Computed values

formula, space group, system, theory, remark, lowest q = 0 optical phonon frequency ν_opt (minus sign if imaginary) [1/cm]
hexagonal ordered Si0.5Ge0.5, P-6m2, "+1.6% uniaxial deformation along [11-20], cell otherwise fixed", PET-OMat-S (machine-learned potential), -, 52.04
cubic BiRbCs2F6, Fm-3m, -, r2SCAN meta-GGA, -, -79.69
3R-GaSe, -, +2.4% biaxial strain parallel to (0001), r2SCAN+D3(BJ), -, 60.35
zinc-blende GaN, F-43m, "+3% biaxial strain in (001), no Poisson relaxation", DFT (PBEsol), -, 486.4
cubic Sn3ScGe4, Pm-3m, -, DFT-LDA, -, -59.04
rhombohedral NiBr2, R-3m, -, PBE+D3(BJ), -, 104.0
CsCl-type AlSc, -, -1% biaxial strain parallel to (001), optB88-vdW, -, 266.5
trigonal Te, P3221, "+3.6% uniaxial strain along [0001], other dimensions held", DFT (PBE), -, 75.62
trigonal HfSiC2, P3m1, -, MACE-MPA-0 (machine-learned potential), -, -32.30
monoclinic CoMnB2, P21/m, -, MACE-MPA-0 (machine-learned potential), not the ground state, 169.0
cubic PbCdAg2, Fm-3m, -, PET-OMat-S (machine-learned potential), -, 63.18
WVS4, -, sheet, DFT (PBE), -, 145.6
ordered Zr0.5Ti0.5SeTe, -, atomically thin sheet, r2SCAN meta-GGA, -, 51.67
Ca2ZrPbO6, Fm-3m, -, MACE-MPA-0 (machine-learned potential), -, -238.6
trigonal ordered W0.5Mo0.5N, P3m1, uniaxial strain ∥ [0001]: +0.75%, MACE-MPA-0 (machine-learned potential), -, 83.18
WMo3S8, Pmm2, -, GFN1-xTB (tight binding), doubtful: it relaxed to a cell whose proportions differ from the given one's by over 8%, 21.69